Computed values

According to r2SCAN, O<sub>6</sub>SbY<sub>3</sub> [R-3] has an E<sub>f</sub> of -3.19 eV per atom.
At the HSE06 level, BiO<sub>3</sub>Sc [Pnma] shows an E<sub>f</sub> of -2.38 eV per atom.
At the PBEsol level, Al<sub>3</sub>Nb<sub>2</sub>Pt<sub>3</sub> [Pmmn] shows an E<sub>f</sub> of -0.57 eV per atom.
At the LDA level, CaRh2Ge2 [I4/mmm] (remark: doubtful: it includes the strain energy of another functional's geometry) shows an E<sub>f</sub> of -0.84 eV per atom.
According to rVV10, an ultrathin sheet of Cl<sub>4</sub>MoOTl [C2] (1 ML) has an E<sub>f</sub> of -1.30 eV per atom.
At the LAK level, Ca3Sn5 [Cmcm] (remark: doubtful: it includes the strain energy of another functional's geometry) shows an E<sub>f</sub> of -0.36 eV per atom.
According to PBEsol, Sn<sub>2</sub>Ti [Fddd] has an E<sub>f</sub> of -0.32 eV per atom.
According to PBEsol, As<sub>3</sub>O<sub>16</sub>PSc<sub>2</sub>V<sub>2</sub> [Cm] has an E<sub>f</sub> of -2.09 eV per atom.
According to PBEsol, AlPd<sub>5</sub>Zn<sub>4</sub> [P4/mmm] has an E<sub>f</sub> of -0.64 eV per atom.
According to PBEsol+D3(BJ), CaSnGe3O9 [C2] (remark: doubtful: it includes the strain energy of another functional's geometry) has an E<sub>f</sub> of -1.90 eV per atom.
According to r2SCAN, Ba3SrSb4O14 [Amm2] has an E<sub>f</sub> of -2.22 eV per atom.
At the HSE06 level, ordered CuIn<sub>0.5</sub>Ga<sub>0.5</sub>Se<sub>2</sub> [I-4] shows an E<sub>f</sub> of -0.52 eV per atom.
According to HSE06, Zr4GaPN2 [P-6m2] (remark: doubtful: it includes the strain energy of another functional's geometry) has an E<sub>f</sub> of -1.43 eV per atom.
According to HSE06, AuPd<sub>3</sub>Sb<sub>6</sub>Sn<sub>2</sub> [R-3] (remark: doubtful: it includes the strain energy of another functional's geometry) has an E<sub>f</sub> of -0.32 eV per atom.
According to LDA, Co<sub>2</sub>GaGe [Fm-3m] (remark: doubtful: it includes the strain energy of another functional's geometry) has an E<sub>f</sub> of -0.18 eV per atom.
At the MACE-MPA-0 (machine-learned potential) level, GaSiO3 [P-31m] shows an E<sub>f</sub> of -2.41 eV per atom.
According to AM05, ordered NpAs<sub>0.75</sub>P<sub>0.25</sub> [Im-3m] (remark: doubtful: it includes the strain energy of another functional's geometry) has an E<sub>f</sub> of -0.34 eV per atom.
At the PET-MAD-S 1.6 (machine-learned potential) level, C<sub>4</sub>HfSi<sub>2</sub>W [P3m1] shows an E<sub>f</sub> of -0.02 eV per atom.
At the r2SCAN level, an ultrathin sheet of Hf<sub>2</sub>S<sub>8</sub>SnV [P2/m] (1 ML) (remark: doubtful: it includes the strain energy of another functional's geometry) shows an E<sub>f</sub> of -1.23 eV per atom.
According to r²SCAN+D3(BJ), Sb<sub>2</sub>Se<sub>2</sub>Te<sub>3</sub> [Cm] has an E<sub>f</sub> of 0.00 eV per atom.
At the WC level, ordered SnGe<sub>0.5</sub>Si<sub>1.5</sub>N<sub>4</sub> [Cc] (remark: doubtful: it includes the strain energy of another functional's geometry) shows an E<sub>f</sub> of -0.49 eV per atom.
According to r2SCAN, GeHfPd [Pnma] has an E<sub>f</sub> of -0.86 eV per atom.
According to r2SCAN, Lu3NiAl3Ge2 [P-62m] has an E<sub>f</sub> of -0.79 eV per atom.
According to r²SCAN+D3(BJ)-ATM, ordered YSe<sub>0.25</sub>S<sub>1.75</sub> [P1] has an E<sub>f</sub> of -2.07 eV per atom.